At the DFT-HSE06 level, Ca<sub>2</sub>F<sub>8</sub>IrPt [C2/m, monoclinic] shows a theoretical band gap of 0.00 eV. At the DFT-r2SCAN level, Sc7N [P63/mmc] shows a theoretical band gap of 0.00 eV. At the DFT-r2SCAN level, Bi<sub>2</sub>CaS<sub>6</sub>Zr [C2/c, monoclinic] shows a theoretical band gap of 2.10 eV. According to HSE06+D3, FeMgNiSe<sub>4</sub>Sn [Pmm2, orthorhombic] has a theoretical band gap of 0.00 eV. According to r²SCAN+rVV10, Se<sub>5</sub>TiY<sub>2</sub> [Pnma, orthorhombic] (no spin) has a theoretical band gap of 0.86 eV. According to DFT-HSE06, CrLu<sub>2</sub>N<sub>9</sub>Sc<sub>6</sub> [R-3, rhombohedral] has a theoretical band gap of 1.25 eV. At the DFT-HSE06 level, AlBF<sub>2</sub>Mg<sub>2</sub>O<sub>4</sub> [Pnma, orthorhombic] shows a theoretical band gap of 7.94 eV. According to DFT-r2SCAN, F<sub>6</sub>InRb<sub>2</sub>Sc [Fm-3m, cubic] has a theoretical band gap of 4.05 eV.